* Cu2Ga2TeS3 (space group C2): r2SCAN+rVV10 (remark: without LO-TO splitting) top zone-centre optical mode 343 cm^-1